Calculated properties

| formula | symmetry | system | method | remark | theoretical band gap [eV] |
|---|---|---|---|---|---|
| TaNbCo6Al4 | I4/mmm | (001) plane strained biaxially by -2.25% | DFT-HSE06 | - | 0.00 |
| TeP2O6F2 | P-3 | - | DFT (LDA) | - | 3.88 |
| Ti2Mo | Fmmm | lattice parameters set to V2Mo values | DFT-PBEsol | - | 0.00 |
| PdO2 | P-3m1 | on the lattice of NiO2 | SCAN+rVV10 | - | 1.54 |
| InBNAs | R3m | - | TASK | - | 0.00 |
| FeO2 | P42/mnm | - | PBEsol+DMFT | not the ground state | 0.00 |
| Mg4ZnCdS6 | C2/m | under an applied pressure of 20 GPa | DD-RSH-CAM | - | 3.42 |
| YScO4 | Cm | (010) plane strained biaxially by +2% | r2SCANh | - | 4.95 |
| Mg3HfTi2N6 | C2/m | - | DFT-HSE06 | - | 1.52 |
| ScGa2 | Cmcm | - | DFT-PBEsol | - | 0.00 |
| InAl | P-1 | on the lattice of InSn | DFT-HSE06 | - | 0.00 |
| MgCdHg4Te6 | P3m1 | - | MN15 | - | 1.27 |